Q: What does DD-PBE0 on HSE06 geometries give for the S–Si complex (SO–SiHf) in m-HfO2 (-1 charge state, spin-1/2, at the O site with 4 Hf neighbors at an average distance of 2.20 Å, near-C1 symmetry) (remark: this charge is never the stable one)?
A: The net spin on all the Hf atoms is 0.18 electrons, the net spin on all the O atoms is 0.28 electrons, the net spin on all the S atoms is 0.14 electrons and the net spin on all the Si atoms is 0.39 electrons.